First-principles data

r²SCAN run on Mg10TlAl [C2] finished: mean bond length between the Al site and its 12 nearest neighbours = 3.107 angstrom